Computed values

We ran r²SCAN on the rhombohedral BeB<sub>2</sub>O<sub>4</sub> (21-31) surface (R-3) and found that its surface energy per unit area is 1.52 J/m^2.
We ran GGA-PBEsol on the hexagonal NbMnSi (11-20) surface (P-62m) and found that its surface energy per unit area is 3.04 J/m^2.
When the (101) surface of BaMgS2 (Pnma) is calculated with r²SCAN (remark: perhaps lowered by a distortion), the surface energy per unit area is 0.56 J/m^2.
When the monoclinic ZrNb<sub>3</sub>Cr<sub>2</sub>Mn<sub>6</sub> (100) surface (Cm) is calculated with r²SCAN, the surface energy per unit area is 2.09 J/m^2.
We ran r2SCAN+rVV10 on the tetragonal Mg<sub>2</sub>BiI (102) surface (I-42d) and found that its surface energy per unit area is 0.39 J/m^2.
We ran r²SCAN on the (11-20) surface of D019 TiCo3 (P63/mmc) and found that its surface energy per unit area is 2.21 J/m^2.
When the monoclinic Ca<sub>2</sub>Y<sub>2</sub>MnFeZr<sub>2</sub>O<sub>12</sub> (11-1) surface (Cc) is calculated with r²SCAN, the surface energy per unit area is 1.26 J/m^2.
When the (101) surface of LaAsS (Pnma) is calculated with r2SCAN+rVV10, the surface energy per unit area is 0.78 J/m^2.
We ran r²SCAN on the triclinic Mn<sub>2</sub>Fe<sub>5</sub> (110) surface (P-1) and found that its surface energy per unit area is 2.31 J/m^2.
When the monoclinic Mn<sub>2</sub>MoF<sub>7</sub> (010) surface (Cc) is calculated with r2SCAN+U, the surface energy per unit area is 0.54 J/m^2.
When the cubic AlVO<sub>4</sub> (110) surface (F-43m) is calculated with r²SCAN, the surface energy per unit area is 0.80 J/m^2.
We ran r²SCAN on the orthorhombic NaCdBi (112) surface (Pnma) and found that its surface energy per unit area is 0.35 J/m^2.
When the monoclinic ordered SrMg<sub>1.5</sub>Zn<sub>0.5</sub>P<sub>2</sub> (201) surface (Pm) is calculated with r²SCAN, the surface energy per unit area is 0.58 J/m^2.
We ran r²SCAN on the tetragonal MnMoO<sub>4</sub> (110) surface (I4<sub>1</sub>md) (remark: perhaps lowered by a distortion) and found that its surface energy per unit area is 0.49 J/m^2.
We ran r²SCAN on the (10-11) surface of Zr6Nb3C2N7 (P-6m2) and found that its surface energy per unit area is 2.26 J/m^2.
We ran r2SCAN+rVV10 on the tetragonal KGaSe<sub>2</sub> (114) surface (I-4m2) and found that its surface energy per unit area is 0.38 J/m^2.
We ran r²SCAN on the rhombohedral V<sub>2</sub>Cr<sub>2</sub>C<sub>3</sub> (10-17) surface (R-3m) and found that its surface energy per unit area is 1.67 J/m^2.
When the triclinic Cs<sub>4</sub>K<sub>4</sub>CrO<sub>5</sub>(N<sub>3</sub>)<sub>3</sub>F (10-2) surface (P1) (no spin) is calculated with r2SCAN+rVV10 (remark: perhaps lowered by a distortion), the surface energy per unit area is 0.26 J/m^2.
When the tetragonal Mn<sub>5</sub>B<sub>3</sub> (103) surface (I4/mcm) is calculated with r²SCAN, the surface energy per unit area is 2.50 J/m^2.
When the rhombohedral Mn<sub>2</sub>Co<sub>2</sub>Si (11-20) surface (R-3m) is calculated with r²SCAN, the surface energy per unit area is 2.08 J/m^2.
We ran r2SCAN+rVV10 on the tetragonal Zn<sub>7</sub>Al<sub>2</sub>Sn<sub>2</sub>GeTe<sub>8</sub> (100) surface (P-4m2) (remark: perhaps lowered by a distortion) and found that its surface energy per unit area is 0.57 J/m^2.
When the (100) surface of VPo2 (C2/m) is calculated with r2SCAN+rVV10 (remark: perhaps lowered by a distortion), the surface energy per unit area is 0.61 J/m^2.
We ran r²SCAN on the (10-10) surface of Nb2Mn3Al (P63/mmc) and found that its surface energy per unit area is 2.31 J/m^2.
We ran r²SCAN on the (112) surface of K3BI6 (C2/m) and found that its surface energy per unit area is 0.07 J/m^2.
We ran r2SCAN+rVV10 on the tetragonal Cu<sub>2</sub>GeSb<sub>2</sub>S<sub>6</sub> (101) surface (P-42m) and found that its surface energy per unit area is 0.35 J/m^2.
We ran r²SCAN on the trigonal Be<sub>15</sub>Al<sub>4</sub>O<sub>21</sub> (11-22) surface (P31m) (remark: may be polar) and found that its surface energy per unit area is 1.94 J/m^2.
When the tetragonal MgMo<sub>3</sub>Co<sub>4</sub>Ge<sub>4</sub> (114) surface (I-42m) (no spin) is calculated with r2SCAN+rVV10 (remark: may be polar), the surface energy per unit area is 2.75 J/m^2.
When the monoclinic FeNi<sub>2</sub>Ge<sub>2</sub> (11-1) surface (Cm) is calculated with r²SCAN, the surface energy per unit area is 1.32 J/m^2.
When the orthorhombic Ca<sub>2</sub>ZrS<sub>4</sub> (001) surface (Pnma) is calculated with r2SCAN+rVV10, the surface energy per unit area is 0.90 J/m^2.
We ran r2SCAN+rVV10 on the (10-14) surface of CsBiTe2 (R-3m) and found that its surface energy per unit area is 0.26 J/m^2.
When the (011) surface of HfWO4 (P21/c) is calculated with r²SCAN, the surface energy per unit area is 1.47 J/m^2.
When the cubic LaNiSb (210) surface (F-43m) (no spin) is calculated with r²SCAN, the surface energy per unit area is 1.00 J/m^2.